Mg on In's site near the interface of amorphous HfO2 on amorphous In2O3, 3.0 Å into the amorphous In2O3 from interface 1; HSE06 (remark: one site in one model; a metastable level; the glass itself may hold the carrier; includes a wider rearrangement of the stack; this method missed its lab check); thermodynamic transition level ε(+1/0) relative to the valence band maximum of amorphous In2O3 1.96 eV